First-principles data

[HSE06] diamond cubic Si [Fd-3m], interstitial H, charge 0, spin 1/2, about D3d symmetry, nucleus: Si with 4 Si at 2.36 Å, 6.64 Å from the atom with the most spin, mean of 2 alike (remark: this charge is never the stable one; probably depends on the cell's size; the isotropic part lacks core polarization): principal ²⁹Si hyperfine value (smallest in size) = -6.72 MHz, principal ²⁹Si hyperfine value (middle in size) = -6.72 MHz, principal ²⁹Si hyperfine value (largest in size) = -6.85 MHz